Calculated properties

Task: estimate the r2SCAN+rVV10 result for the reaction Ru(cymene)(chd·H)* + H2 → RuH(cymene)(chd·H)* + H* (with that H on an atom that held the fragment) on non-crystalline HfO2 (OH coverage 6.7 nm⁻²) carrying the adduct of O-H* + Ru(cymene)(chd) → O-Ru(cymene)(chd·H)* (1.19 nm² periodic slab model) (remark: not checked against measurements; a product has no bond to the surface, and might desorb; one patch of a glass that a learned potential made; other bonds change too).
Answer: ΔEr for forming the adsorbed products from the non-interacting reactants -0.51 eV

Task: estimate the r2SCAN+rVV10 result for the reaction Ru(tmm)(CO)3 → Ru(tmm)(CO)2* + CO* (Ru(tmm)(CO)3 = tricarbonyl(trimethylenemethane)ruthenium) at a full inhibitor layer of dichlorodimethylsilane (bound by SiMe2Cl2 → SiC2H6Cl* + Cl*; 1.7 per nm²), less one molecule per cell, on clean TiN(100) surface (1.78 nm² periodic slab model) (remark: not checked against measurements).
Answer: ΔEr for forming the adsorbed products from the non-interacting reactants -0.29 eV

Task: estimate the rev-vdW-DF2//r2SCAN+rVV10 result for the reaction Ru(tmm)(CO)3 → Ru(tmm)(CO)2* + CO (Ru(tmm)(CO)3 = tricarbonyl(trimethylenemethane)ruthenium) at a full inhibitor layer of (tert-butyl)(dimethylamino)dimethylsilane (bound by SiMe2(tBu)(NMe2) + H* → SiC6H15* + C2H7N; 0.7 per nm²) on methylated amorphous SiO2 as a model for SiOCH, with 2.8 Si–CH3 nm⁻² and 1.4 OH nm⁻² (1.45 nm² periodic slab model) (remark: not checked against measurements; one patch of a glass that a learned potential made; the slab may have a lower form).
Answer: reaction energy to the fully separated products, referenced to the separated reactants 1.47 eV

Q: What does optB88-vdW//r2SCAN+rVV10 give for the reaction HfCl4 → HfCl3* + Cl* at a full inhibitor layer of aniline (bound by aniline → C6H6N* + ½ H2; 2.7 per nm²) on bare W(110) (1.48 nm² cell) (remark: not checked against measurements)?
A: The ΔEr for forming the adsorbed products from the non-interacting reactants is -1.03 eV.

Task: estimate the optB88-vdW//r2SCAN+rVV10 result for the reaction CoCp2 → Co(C5H5)* + C5H5* (CoCp2 = bis(cyclopentadienyl)cobalt) at a full inhibitor layer of bis(dimethylamino)dimethylsilane (bound by SiMe2(NMe2)2 → SiC6H17N2* + ½ H2; 1.9 per nm²) on Ru(0001) (clean surface) (1.57 nm² periodic slab model) (remark: not checked against measurements; the inhibitors move aside, over an unknown barrier).
Answer: ΔEr for forming the adsorbed products from the non-interacting reactants 0.33 eV

Q: What does optB88-vdW//r2SCAN+rVV10 give for the reaction N-H* + Hf(MeCp)2Me(OMe) → N-Hf(MeCp)2Me* + MeOH (Hf(MeCp)2Me(OMe) = methoxo(methyl)bis(methylcyclopentadienyl)hafnium) on amorphous Si3N4 with F and NH surface densities of 4.3 and 4.3 nm⁻², respectively (1.16 nm² periodic slab model) (remark: not checked against measurements; its edge-sharing tetrahedra may be unusually reactive; one patch of a glass that a learned potential made; the slab has a lower form)?
A: The ΔEr for forming the adsorbed products from the non-interacting reactants is -0.78 eV, the reaction energy to the fully separated products, referenced to the separated reactants is -0.13 eV and the by-product desorption energy is 0.65 eV.

Task: estimate the optB88-vdW//r2SCAN+rVV10 result for the reaction Ru(tmm)(CO)3 → Ru(tmm)(CO)2* + CO* (Ru(tmm)(CO)3 = tricarbonyl(trimethylenemethane)ruthenium) at a full inhibitor layer of aniline (bound by aniline → C6H6N* + ½ H2; 3.9 per nm²), less one molecule per cell, on Cu(100) (clean surface) (1.01 nm² periodic slab model) (remark: not checked against measurements; the inhibitors move aside, over an unknown barrier).
Answer: ΔEr for forming the adsorbed products from the non-interacting reactants -0.10 eV

Q: What does r2SCAN+rVV10 give for the reaction Si-H* + Hf(NEtMe)4 → Si-Hf(NEtMe)3* + HNEtMe (Hf(NEtMe)4 = tetrakis(ethylmethylamido)hafnium) on Si(100)-(2×1):NH2,H (one pair per dimer, NH2 confined to one side of the dimer row) (1.18 nm² periodic slab model) (remark: not checked against measurements)?
A: The ΔEr for forming the adsorbed products from the non-interacting reactants is -0.28 eV, the reaction energy to the fully separated products, referenced to the separated reactants is 0.07 eV, the ΔE_rxn (separated reactants → separated products, surface annealed) is -0.34 eV and the by-product desorption energy is 0.36 eV.